Computed values

DFT-LDA gives Y3Pt2Au3 (P-62m) a density of states within about 0.2 eV of the Fermi level of 0.649 states/eV per atom. optPBE-vdW predicts that AuNaTe2 (C2/m) has a density of states within about 0.2 eV of the Fermi level of 0.189 states/eV per atom and a mean Fermi velocity of 7.963 10⁵ m/s. r²SCAN predicts that TiVFeCo (F-43m) (-0.8% biaxial strain in the (001) plane) has a density of states within about 0.2 eV of the Fermi level of 0.770 states/eV per atom, a mean Fermi velocity of 2.676 10⁵ m/s, a spin polarisation near the Fermi level of 62.52 %, a largest spin moment on one atom of 1.508 μB, an energy relative to the unstrained cell of 1.718 meV/atom and a mean in-plane stress, positive in tension of -2.479 GPa. TPSS predicts that HfPdHg2 (P4/mmm) has a density of states within about 0.2 eV of the Fermi level of 0.807 states/eV per atom. r²SCAN predicts that Al4Cu4NiCo (Cm) (-0.5% uniaxial strain along [001]) has a density of states within about 0.2 eV of the Fermi level of 0.515 states/eV per atom, an energy relative to the unstrained cell of 0.174 meV/atom and a uniaxial stress, positive in tension of -0.682 GPa. AM05 gives AlV2C MAX phase a density of states within about 0.2 eV of the Fermi level of 0.553 states/eV per atom. r²SCAN gives Al5Cu4Rh (C2/m) (+1.5% biaxial strain in the (010) plane) a density of states within about 0.2 eV of the Fermi level of 0.269 states/eV per atom, an energy relative to the unstrained cell of 5.156 meV/atom and a mean in-plane stress, positive in tension of 3.929 GPa. r²SCAN predicts that Ag2Ta (Immm) (remark: doubtful) has a density of states within about 0.2 eV of the Fermi level of 0.292 states/eV per atom. HSE predicts that Ni3SrB (Imma) has a density of states within about 0.2 eV of the Fermi level of 0.264 states/eV per atom, a shear modulus (Hill average) of 46.31 GPa, a Young's modulus (Hill average) of 120.2 GPa, a Poisson's ratio (Hill average) of 0.298, a longitudinal speed of sound in a polycrystal of 5.098 km/s and a transverse speed of sound in a polycrystal of 2.733 km/s. DFT-LDA gives SnSi4C (Imm2) (-3.6% biaxial strain in the (001) plane, other dimensions held) a density of states within about 0.2 eV of the Fermi level of 0.192 states/eV per atom, an energy relative to the unstrained cell of 36.34 meV/atom and a mean in-plane stress, positive in tension of -9.995 GPa. PBEsol+SOC predicts that SnNi2Rh (P4/mmm) has a density of states within about 0.2 eV of the Fermi level of 1.091 states/eV per atom, a largest spin moment on one atom of 0.184 μB and a largest orbital moment on one atom, in size of 0.016 μB. MS1 gives Sn4NiPd2 (R-3m) (+4.5% uniaxial strain along [1-100]) a density of states within about 0.2 eV of the Fermi level of 0.356 states/eV per atom. HSE gives AuHf2As4 (P-4m2) (on the lattice of Hf2CuAs4) a density of states within about 0.2 eV of the Fermi level of 0.148 states/eV per atom. GGA-PBEsol gives PtNiCo2Hf4 (Pm) a density of states within about 0.2 eV of the Fermi level of 0.691 states/eV per atom. WC gives PtAl5 (P-3m1) (on the lattice of NiAl5) a density of states within about 0.2 eV of the Fermi level of 0.358 states/eV per atom. OFR2 gives W3V4 (I4/mmm) a density of states within about 0.2 eV of the Fermi level of 1.063 states/eV per atom. GGA-PBEsol predicts that CoFeB2 (Amm2) has a density of states within about 0.2 eV of the Fermi level of 0.683 states/eV per atom, a mean Fermi velocity of 1.981 10⁵ m/s, a spin polarisation near the Fermi level of -29.87 % and a largest spin moment on one atom of 0.853 μB. GGA-PBEsol gives MoCrPAs3 (Cm) (on the lattice of WMoPAs3) a density of states within about 0.2 eV of the Fermi level of 0.400 states/eV per atom. r²SCAN gives In2CuPdNi2 (P3m1) a density of states within about 0.2 eV of the Fermi level of 0.505 states/eV per atom. r²SCAN gives Zr2Al3 (Fdd2) (-2% biaxial strain in the (001) plane) a density of states within about 0.2 eV of the Fermi level of 0.501 states/eV per atom, an energy relative to the unstrained cell of 11.89 meV/atom and a mean in-plane stress, positive in tension of -5.305 GPa. r²SCAN gives Co2TaY2 (Immm) (-3% biaxial strain in the (001) plane) a density of states within about 0.2 eV of the Fermi level of 0.868 states/eV per atom, an energy relative to the unstrained cell of 25.60 meV/atom and a mean in-plane stress, positive in tension of -7.494 GPa. r²SCAN predicts that Sn2Pd2YCa (P-3m1) has a density of states within about 0.2 eV of the Fermi level of 0.464 states/eV per atom. HSE predicts that Al5PtNiCo2Ru (Amm2) has a density of states within about 0.2 eV of the Fermi level of 0.294 states/eV per atom. GGA-PBEsol predicts that NiPt6Fe (P4/mmm) (+2% biaxial strain in the (001) plane) has a density of states within about 0.2 eV of the Fermi level of 1.163 states/eV per atom, a spin polarisation near the Fermi level of -24.05 %, a largest spin moment on one atom of 3.160 μB, an energy relative to the unstrained cell of 10.20 meV/atom and a mean in-plane stress, positive in tension of 5.623 GPa.